Calculated properties

According to PBEsol on HSE06 geometries, Sc on Al's site next to a vacancy of N in wurtzite AlN (space group P63mc) (charge -1, spin 1, about Cs symmetry, nucleus: Al with 4 N at 1.86 to 1.93 Å, 3.05 Å from the atom with the most spin) (remark: the isotropic part lacks core polarization) has an isotropic ²⁷Al hyperfine coupling a of -1.76 MHz and an axial ²⁷Al hyperfine coupling b (A∥ = a + 2b) of 1.34 MHz.